According to r2SCAN+rVV10, a (100) slab of tetragonal IrCoLaGe2 in I-4m2, no. 119 (d_slab = 6.1 Å) has a computed band gap of 0.00 eV.

At the r2SCAN+SOC level, Cu substituting for Ta in rock-salt TaC in Fm-3m (1 in 16) shows a density of states within about 0.4 eV of the Fermi level of 0.317 states/eV per atom.

At the MACE-MPA-0 (machine-learned potential) level, an iron dopant on a nickel site (Fe_Ni) (8-fold site) in hexagonal Ni5Si3 in P63/mcm, no. 193 (site fraction 1/20) shows a substitution energy of 0.21 eV.

At the HSE06 hybrid DFT level, Li2CdGeS4 in Pmn21 shows a computed widest gap near the Fermi level of 3.464 eV and a computed gap between filled and empty levels of 3.464 eV. Experimentally, Li2CdGeS4 (Pmn21) has a band gap of 3.1 eV.

At the r2SCAN meta-GGA level, neutral antisite ruthenium on the molybdenum sublattice (Ru_Mo) in tetragonal RuMoNb2 in P4/mmm, no. 123 (pure-element reservoirs, 32-atom supercell) shows a formation energy of -0.08 eV.

According to OFR2, a neutral palladium-site vacancy (V_Pd) in tetragonal GaZnPd2Sr in I-4m2, no. 119 (pure-element reservoirs, 25-atom supercell) (remark: doubtful: it includes the strain energy of another functional's geometry) has a formation energy of 1.54 eV.

At the DFT-LDA level, a molybdenum dopant on a tantalum site (Mo_Ta) in trigonal Ta2Hf2CN3 in P-3m1, no. 164 (site fraction 1/8) shows a density of states within about 0.4 eV of the Fermi level of 0.309 states/eV per atom.

At the r2SCAN+rVV10 level, a gold dopant on a hafnium site (Au_Hf) in CdI2-type hafnium(IV) sulfide (site fraction 1/9) shows a net spin moment of the cell of 1 μB and a largest spin moment on one atom of 0.227 μB.

According to MACE-MPA-0 (machine-learned potential), tetragonal Ga2Co2Y in I4/mmm, no. 139 (remark: without LO-TO splitting) has a highest zone-center phonon of 265 cm-1.

According to DFT-LDA, a (100) film of Zn2Ge3O8 (about 10 Å thick (on the ordered crystal's own axes)) has an ionization potential of 7.04 eV.

At the r2SCAN+SOC level, a lanthanum dopant on an yttrium site (La_Y) in trigonal SnPtY in P31m, no. 157 (site fraction 1/9) shows a density of states within about 0.4 eV of the Fermi level of 0.313 states/eV per atom.

According to SevenNet-l3i5 (machine-learned potential), hexagonal Ir5Cr in P-62m, no. 189 has a bulk modulus of 328 GPa.

At the DFT-LDA level, a rhenium dopant on a niobium site (Re_Nb) in trigonal Nb2SrBa3O9 in P-3m1, no. 164 (dopant: Re, 16.7%) shows a computed widest gap near the Fermi level of 2.142 eV and a computed gap between filled and empty levels of 0.000 eV.

According to HLE17, F substituting for O (next to 3 Bi) in MgBi4O8 in P-1 (6.25% F) has a net spin moment of the cell of 1 μB and a largest spin moment on one atom of 0.197 μB.

According to DFT (PBEsol), CaRhSb2 in P4/nmm has a bulk modulus of 58 GPa.

At the SG4 level, cubic InAgAuCa in F-43m, no. 216 shows a formation energy of -0.43 eV/atom.

According to r2SCAN meta-GGA, Cd substituting for In (site 1 of 2) in Ag2In in P-62m (1 in 9) (remark: doubtful: the k-mesh, or the interpolation on it, may be too coarse) has a substitution energy of -0.25 eV.

At the SevenNet-0 (machine-learned potential) level, trigonal RuFeHfSr3O9 in P3m1, no. 156 shows a volume of 13.1 Å³/atom.

At the HSE06 hybrid DFT level, the (010) surface of Ca2MnO4 in Pbam (9.2 Å film) shows a magnetic moment of 0.43 μB/atom.

According to DFT (PBEsol), YAlCO in P63mc has a computed widest gap near the Fermi level of 1.345 eV and a computed gap between filled and empty levels of 1.345 eV.

At the SCAN+rVV10 level, monoclinic V3Ba2O9 in P21, no. 4 shows a largest spin moment on one atom of 0.984 μB.

According to rev-vdW-DF2, a (010) slab of monoclinic Zn2Pb3S5 in C2/m, no. 12 (d_slab = 6.1 Å) (remark: doubtful: it includes the strain energy of another functional's geometry) has a surface energy of 0.50 J/m2.

According to BEEF-vdW, a neutral nitrogen interstitial (N_i) in tetragonal SnCu3Pt4 in I4/mmm, no. 139 (supercell of 32 atoms) has a density of states within about 0.4 eV of the Fermi level of 0.391 states/eV per atom.

At the PBEsol+DMFT level, a neutral platinum-site vacancy (V_Pt) (12-fold site) in tetragonal Pt5CrAs in P4/mmm, no. 123 (supercell of 28 atoms) shows a largest lasting moment of a d shell in the paramagnet of 3.583 μB and a largest instantaneous moment of a d shell of 3.806 μB.

At the MS0 level, a 2D form of monoclinic InSb3S6 in P21/m, no. 11 (layer number N = 1) shows an electron affinity of 4.50 eV.

At the r2SCAN meta-GGA level, Bi substituting for Sb (4-fold site) in BaPd2Sb2 in P4/nmm (1 in 12) shows a density of states within about 0.4 eV of the Fermi level of 0.497 states/eV per atom.

According to r2SCAN+D3(BJ), monoclinic Mo2W3S6Se4 in Cm, no. 8 has a formation energy of -0.88 eV/atom.

According to r2SCAN+rVV10, monoclinic GaInTe3 in P21/c, no. 14 has a volume of 33.6 Å³/atom.

According to optPBE-vdW, a neutral silicon-site vacancy (V_Si) in trigonal FeZr6Si2 in P31m, no. 157 (supercell of 27 atoms) has a density of states within about 0.4 eV of the Fermi level of 1.107 states/eV per atom.

At the rVV10 level, monoclinic AsSBr in P21/m, no. 11 shows a formation energy of -0.48 eV/atom.

According to HSE06 hybrid DFT, a 2D form of monoclinic Mo2STe3 in C2/m, no. 12 (layer number N = 1) has a computed band gap of 1.57 eV.

At the DFT (PBEsol) level, rhombohedral Sn4MgTe5 in R-3m, no. 166 shows a volume of 30.2 Å³/atom.